Compound & Space group & Theory & Volume [Å³/atom] \\
\hline
D022 NbAl3 & - & r²SCAN & 15.7 \\
Pt2NiCuAl6 & P3m1, trigonal & EAM (force field) & 15.8 \\
BaOsF6 & R-3m, rhombohedral & r²SCAN & 14.8 \\
Nb2O3 & R-3, rhombohedral & SevenNet-l3i5+D3(BJ) (machine-learned potential) & 13.9 \\
CaMgCu4Si2Se6Te2 & Cm, monoclinic & GGA-PBEsol & 23.2 \\
Cs3TaO4 & I-42m, tetragonal & GGA-PBEsol & 26.8 \\
YLuSi2 & Pm, monoclinic & GGA-PBEsol & 20.2 \\
Sr7CaRu4Ga4 & R3m, rhombohedral & PET-OMAD-S (machine-learned potential) & 31.0 \\